ordered W0.5Mo0.5SeS (P3m1) was studied in r2SCAN+rVV10, where its energy of formation equals -0.81 eV per atom.
BaGa4Al3 (P4/mmm) was studied in r2SCAN, where its energy of formation equals -0.25 eV per atom.
Ti2CrIr (P4/mmm) was studied in r2SCAN, where its energy of formation equals -0.55 eV per atom.
Within r2SCAN, BaCa2Pt9 (R-3m) is found to have an energy of formation of -0.80 eV per atom.